{"compound": "(2×1)-reconstructed Si(100) carrying one Cl on every dimer atom", "system": "etch step (*Si)2(*SiCl)SnCl + Cl(g) → Sn-Cl-Si, with the radical bridging the two atoms whose bond has parted (Cl• breaking the Sn-Si back bond, from the Sn side; Sn in place of the reacting Si atom), 1.18 nm² cell", "method": "rev-vdW-DF2//r2SCAN+rVV10", "remark": "r2SCAN+rVV10 missed its lab check on barriers; a barrierless path may exist; its electronic state is in doubt; other bonds change too; semilocal DFT tends to lower or remove radicals' barriers; the saddle may be that of another motion", "E_a from an intermediate [eV]": 0.31, "E_TS − E_intermediate for the reverse step [eV]": 1.25, "overall activation energy, taken as the largest climb from any state to a later one [eV]": 0.31}
{"compound": "α-cristobalite SiO2(101) with 4.9 single silanols per nm²", "system": "reaction O-SiH2Me* + O3 → O-SiHMe(OOOH)* (oxidant's insertion; following O-H* + SiH3Me → O-SiH2Me* + H2; the grafted Si is bonded to one O of the surface), 1.63 nm² cell", "method": "r2SCAN+rVV10", "remark": "not checked against measurements; one determinant describes ozone poorly", "activation energy with respect to the adsorbed reactant [eV]": 0.22, "relative energy of the transition state (zero = separated reactants) [eV]": -0.16, "reverse barrier height E_b,rev [eV]": 3.56, "overall reaction barrier, maximum energy rise from any state to a subsequent state [eV]": 0.22}
{"compound": "Si0.5Ge0.5(100)-(2×1), with one H on each dimer atom", "system": "etch step (*Ge)GeH3 → *GeH + GeH2(g) (GeH2 leaving; once the site has reacted with 2 H2), 1.22 nm² cell", "method": "r2SCAN+rVV10", "remark": "this method missed its lab check on barriers; a lower path may exist; one random arrangement of the alloy; the products lie above the transition state; the saddle covers only part of the step", "activation barrier [eV]": 1.42, "effective barrier (largest energy rise from an earlier to a later state along the pathway, including desorption) [eV]": 2.20}
{"compound": "a-Al2O3 with 7.2 F atoms/nm²", "system": "etch step HBr(g) → Br (on 1 Al) + H (on 1 O), with the surface's O-Al and O-Al parted (HBr splitting its H-Br bond, starting over Al and O), 1.11 nm² cell", "method": "HSE06-D3(BJ)//r2SCAN+rVV10", "remark": "not checked against measurements; a lower path may exist; a surface atom is also pulled from its site; one patch of a glass that a learned potential made; the surface is metastable, as it has a lower form", "reaction barrier measured from the adsorbed initial state [eV]": 0.42, "transition state energy E_TS referenced to the free reactants [eV]": -0.26, "back-reaction barrier [eV]": 0.92}
{"compound": "F/Ge(100)-(2×1) with F-Ge-Ge-F dimers", "system": "etch step (*Ge)2(*GeF)GeF + HF(g) → (*Ge)2GeF2 + *GeHF (HF breaking the Ge-Ge dimer bond), 1.28 nm² cell", "method": "r2SCAN+rVV10", "remark": "this method missed its lab check on barriers", "reaction barrier measured from the adsorbed initial state [eV]": 1.33}
{"compound": "amorphous SiCN:H dielectric whose H atomic fraction is 21% (represented by Si46N32C26H28)", "system": "reaction Si-H + HBr → Si-Br + H2 of one molecule with one Si-H bond, at the bond with the lowest transition state found", "method": "rev-vdW-DF2 on r2SCAN+rVV10 geometries", "remark": "barely checked against measurements; the glass is a bond-switching model; this glass's gap and easiest reactions may be those of defects; probably about 0.2 eV too low, to judge by coupled cluster on molecules; the molecule may have easier ways to react", "ΔE‡ relative to the molecule's lowest minimum beside the bond [eV]": 0.44}
{"compound": "GaN(10-10) with NH2 and H coadsorbed on all surface Ga and N sites, respectively (one per site)", "system": "reaction N-H* + GaCl3 → N-GaCl2* + HCl (first ligand exchange), 0.99 nm² cell", "method": "RPBE//r2SCAN+rVV10", "remark": "r2SCAN+rVV10 missed its lab check on barriers", "ΔE‡ relative to the adsorbed reactants [eV]": 0.56, "transition state energy E_TS referenced to the non-interacting reactants [eV]": -0.12, "reverse energy barrier from the product state before desorption [eV]": 0.93, "effective barrier with desorption included (largest climb from any state to a later one along the reaction path) [eV]": 0.91}
{"compound": "clean m-HfO2(-111)", "system": "ligand transfer O* + Hacnac → O-H* + acnac* (acnac = 4-iminopent-2-en-2-olate), which hands acnac to a top Hf atom (originally bonded to 6 O), 1.31 nm² cell", "method": "ωB97M-V//r2SCAN+rVV10", "remark": "not checked against measurements; the barrier may be largely the molecule's release from another site", "reaction barrier with respect to the adsorbed reactant [eV]": 0.47, "apparent activation barrier relative to the separated reactants [eV]": -1.83, "transition-state energy relative to the final state, E_TS − E_FS [eV]": 0.64}
{"compound": "otherwise H-saturated diamond(001)-2×1 slab", "system": "reaction F* + H* → HF(g) (recombinative desorption) at the two atoms of one dimer (C-F and C-H), 1.01 nm² cell", "method": "rev-vdW-DF2//r2SCAN+rVV10", "remark": "r2SCAN+rVV10 missed its lab check on barriers", "reaction barrier [eV]": 3.19, "energy barrier of the reverse surface reaction, from adsorbed products [eV]": 0.70}
{"compound": "(0001) surface of β-Si3N4 terminated by F (6.0 nm⁻²) and NH (6.0 nm⁻²)", "system": "etch step (*N)2(*NH)SiF + HF(g) + HF(g) → (*N)(*NH)SiF2 + *NH + HF(g) (HF breaking the Si-N back bond (to *N), with a second HF as the proton's relay), 1.50 nm² cell", "method": "r2SCAN+rVV10", "remark": "this method missed its lab check on barriers; the saddle may be that of another motion", "reaction barrier measured from the adsorbed initial state [eV]": 0.88, "transition state energy E_TS referenced to the free reactants [eV]": 0.10, "effective barrier (largest energy rise from an earlier to a later state along the pathway, including desorption) [eV]": 0.88}
{"compound": "bare monoclinic WO3(001)", "system": "reaction InMe3 → InMe2* + Me* (dissociative adsorption), 1.08 nm² cell", "method": "HSE06-D3(BJ)//r2SCAN+rVV10", "remark": "r2SCAN+rVV10 missed its lab check on barriers; a higher saddle may lie on the way; a lower path may exist; the saddle covers only a later part of the step", "activation energy from the start of the reaction path [eV]": 0.43, "relative energy of the transition state (zero = separated reactants) [eV]": -0.38, "overall reaction barrier, maximum energy rise from any state to a subsequent state [eV]": 0.45}
{"compound": "otherwise clean InSb(110)", "system": "reaction C2H5* + H* → C2H6(g) (recombinative desorption) at two top atoms that face each other across a trough (In-C2H5 and Sb-H), 1.80 nm² cell", "method": "r2SCAN+rVV10", "remark": "this method missed its lab check on barriers", "reaction barrier [eV]": 0.77, "energy barrier of the reverse surface reaction, from adsorbed products [eV]": 2.08}
{"compound": "AlN(10-10) with coadsorbed NH2 (one on each surface Al) and H (one on each surface N)", "system": "etch step *Al + *NH + HF(g) + NH3(g) → *Al-F + *NH-H + NH3(g) (HF splitting its H-F bond over Al and NH, with NH3 as the proton's relay), 0.93 nm² cell", "method": "rev-vdW-DF2//r2SCAN+rVV10", "remark": "not checked against measurements; a barrierless path may exist; a higher saddle may lie on the way; other bonds change too; the saddle covers only a later part of the step", "E_a from an intermediate [eV]": 0.50, "transition state energy E_TS referenced to the free reactants [eV]": -1.00, "effective barrier (largest energy rise from an earlier to a later state along the pathway, including desorption) [eV]": 0.89}
{"compound": "hydroxylated hexagonal La2O3(0001), with 10.0 OH per nm²", "system": "reaction O-H* + O-AlEt2* → (O)2AlEt* + C2H6 (later ligand exchange; following O-H* + AlEt3 → O-AlEt2* + C2H6; the grafted Al is bonded to one O and one OH of the surface), 1.20 nm² cell", "method": "r2SCAN+rVV10", "remark": "this method missed its lab check on barriers; may be largely strain; other bonds change too", "reaction barrier [eV]": 1.09, "energy barrier of the reverse surface reaction, from adsorbed products [eV]": 1.87}
{"compound": "hydroxylated wurtzite ZnO(0001), with 5.6 bridging OH per nm²", "system": "reaction O-GaCl2* + H2O → O-GaCl(OH)* + HCl (co-reactant's ligand exchange; following O-H* + GaCl3 → O-GaCl2* + HCl; the grafted Ga is bonded to one O and one OH of the surface), 1.08 nm² cell", "method": "RPBE//r2SCAN+rVV10", "remark": "r2SCAN+rVV10 missed its lab check on barriers; the barrier may be largely the molecule's release from another site; the polar slab has an unscreened field; the products lie above the transition state; the reference surface relaxed to a lower form; the saddle covers only part of the step", "activation energy with respect to the adsorbed reactant [eV]": 1.25, "relative energy of the transition state (zero = separated reactants) [eV]": 0.60}
{"compound": "H-passivated InN(000-1), except at the reaction site", "system": "reaction C2H5* + H* → C2H6(g) (recombinative desorption) at two neighbouring top atoms (N-C2H5 and N-H), H on three top atoms in four, 1.30 nm² cell", "method": "RPBE//r2SCAN+rVV10", "remark": "r2SCAN+rVV10 missed its lab check on barriers; a spin crossing wasn't calculated; its electronic state is in doubt", "reaction barrier [eV]": 3.50, "energy barrier of the reverse surface reaction, from adsorbed products [eV]": 0.27}